According to optB88-vdW, ordered Mg₀.₅Zn₀.₅S₀.₂₅Se₀.₇₅ (No. 160) has an electron effective mass of 0.16 mₑ.
At the GGA-PBEsol level, normal spinel MgAl₂O₄ (-1% biaxial strain in the (110) plane) shows an electron effective mass of 0.38 mₑ.
At the WC level, Cd2BiSbO6 (R-3) (remark: doubtful) shows an electron effective mass of 0.77 mₑ.
According to N12, chalcopyrite ZnSiP2 (I-42d) (-0.8% biaxial strain in the (110) plane) has an electron effective mass of 0.36 mₑ. Experiment gives unstrained ZnSiP2 (I-42d) an electron mass of 0.11 m_e (300 K, Hall effect).
According to DFT-LDA, Ca₂NCl (No. 166) (+3% shear strain between [1-100] and [11-20]) (remark: doubtful) has an electron effective mass of 0.54 mₑ.
According to r²SCAN, BaSiTe₃ (No. 12) has an electron effective mass of 0.69 mₑ.
At the r2SCAN+rVV10 level, InBiSSe₂ (No. 156) (remark: doubtful) shows an electron effective mass of 0.18 mₑ.
According to MS2, Ba₂SbTaO₆ (No. 12) (remark: doubtful) has an electron effective mass of 0.48 mₑ.
According to r²SCAN, BeMgO₂ (No. 122) has an electron effective mass of 0.42 mₑ.
At the optB86b-vdW level, C₆H₃I₃ (No. 19) shows an electron effective mass of 1.24 mₑ.
At the HLE16 level, N (No. 12) (at 1.5 GPa) shows an electron effective mass of 2.44 mₑ.
According to vdW-DF, Mg₂Zn₄Se₅S (No. 1) has an electron effective mass of 0.15 mₑ.